DFT results

Crystal, Symmetry, System, Method, Defect formation energy [eV]
clinopyroxene NaCrGe₂O₆, -, "V_O×, O-rich regime", r2SCAN+U, 3.62
Bi3Te2S, P-3m1, "neutral Te vacancy, Te-rich", r2SCAN+rVV10, 1.74
Li2ScHfN3, P21/c, "neutral N vacancy, N-rich", DFT (r2SCAN), 4.35
rhombohedral Ba3 Hg1 Na2 Po2 Te2, R3̄m, "V_Po×, Po-rich regime", r2SCAN+rVV10, 3.43
W3SeF16, P1, "neutral W vacancy, W-rich", r2SCAN+rVV10, 4.70
cubic Al8 Co5 Cu3, Pm3̄m, "V_Co×, Co-rich regime", DFT (r2SCAN), 0.36
monoclinic Fe1 La1 Mg1 O6 Sr1, P2₁/m, "V_O×, O-rich regime", r2SCAN+rVV10, 2.21
PbAs2O6, P-31m, "neutral O vacancy, O-rich", hybrid DFT (HSE06), 3.45
triclinic Na1 S3 Si1 Sr3, P1̄, "V_S×, S-rich regime", DFT (r2SCAN), 4.81
Mg4Hf3N7, R3, "neutral N vacancy, N-rich", DFT (r2SCAN), -0.64
orthorhombic F1 S1 Sb1, Pna2₁, "V_Sb×, Sb-rich regime", r2SCAN+rVV10, 2.83
rhombohedral Nb3 Ni5 O12, R3, "V_O×, O-rich regime", DFT (r2SCAN), 4.11
monoclinic dimolybdenum nitride (Mo₂N), C2/m, "V_N×, N-rich regime", DFT (r2SCAN), 1.48
tetragonal Ag2 As2 Si1, I4̄2d, "V_Ag×, Ag-rich regime", r2SCAN+rVV10, 0.23
trigonal Al1 Sc2 Se4 Si1, P3̄m1, "V_Se×, Se-rich regime", hybrid DFT (HSE06), 3.92
fergusonite YNbO4, C2/c, "neutral O vacancy, O-rich", DFT-LDA, 6.22